| Compound | Symmetry | Case | Method | Remark | Result |
|---|---|---|---|---|---|
| ErMoO4F | P21/c, No. 14 | Dy-on-Er substitution, optimal growth conditions for forming the defect | r²SCAN with HSE06 band edges | - | formation energy with Fermi level at valence band top (charge 0) -0.01 eV |
| rutile SnO2 | - | Mg-on-Sn substitution, optimal growth conditions for forming the defect | r²SCAN with HSE06 band edges | - | formation energy with Fermi level in mid gap 3.32 eV |
| Hf5Al2C3 | R-3m, No. 166 | (0001) slab, Hf termination above C | r²SCAN | - | work function 4.77 eV |
| Ag2Zr(SeO3)2F2 | Cmce | S on F's site, site 8f at 0 0.09 0.12 | r²SCAN with HSE06 band edges | further charges may be stable | transition level above valence band (+1/-1) 1.61 eV; transition level below conduction band (+1/-1) 2.15 eV |
| YMn4Al8 | I4/mmm, No. 139 | (100) slab, Al termination above Al and 4 Mn and, on the other side, YAl4 termination above Al | r²SCAN | - | mean surface energy 1.55 J/m²; mean tensile surface stress averaged over directions 0.3 N/m |
| NiC6N2H4Br2 | Pmc21, No. 26 | - | r²SCAN+rVV10 | - | exfoliation energy 20.2 meV/Å²; exfoliation energy 39 meV/atom; layer ionisation energy 4.83 eV; layer electron affinity 3.53 eV |
| NiV2O6 | P-1 | Ni and V on each other's sites, charge: 0 | r²SCAN+U | - | energy to exchange two nearby atoms 1.62 eV |
| BaCu2GeS4 | P3121, No. 152 | Ba antisite on the Cu site | r²SCAN with HSE06 band edges | further charges may be stable | zero phonon line (hole capture at charge -1) 1.71 eV; relaxation energy (hole capture at charge -1) 0.49 eV; mean phonon energy (hole capture at charge -1) 21 meV; lower bound on the Huang Rhys factor (hole capture at charge -1) 23.6; classical barrier to nonradiative capture (hole capture at charge -1) 0.76 eV; emission peak if radiative (hole capture at charge -1) 1.22 eV |